First-principles data

When an O atom (bonded to 2 In and 1 Zn; 3.50 Å from the defect) at interstitial H (charge +1; as a hydroxyl; nearest metals Ga at 2.3 Å, Zn at 2.6 Å, Zn at 2.8 Å, Ga at 3.3 Å and In at 3.5 Å) in amorphous InGaZnO4 with a low mass density of 5.24 g cm⁻³ is calculated with LAK on r²SCAN geometries (remark: such values missed their lab check; a learned potential made the glass), the quadrupole coupling C_Q of ¹⁷O is 4.62 MHz.